Simulation summary

Formula  Space group  System  Method  Total (electronic + ionic) dielectric constant
ilmenite cadmium metastannate  -  +0.75% uniaxial strain along [11-20]  r²SCAN  11.7
monoclinic SrCdH2O2F2  Pm, monoclinic  -  r²SCAN  7.7
Rb2SnBr6  I4/m  -  GGA-PBEsol  7.8
LiCaScF6  P3  -  r²SCAN  14.7
rhombohedral Li2CdSnBr6  R3, rhombohedral  -  r²SCAN  17.3
trigonal CsLiZnO2  P3m1, trigonal  -  GGA-PBEsol  13.2
CaH4O2BrCl  Imm2  -  GGA-PBEsol  4.5
tetragonal CaCu2SiS4  I-42m, tetragonal  on the lattice of SrCu2SiS4  r²SCAN  13.5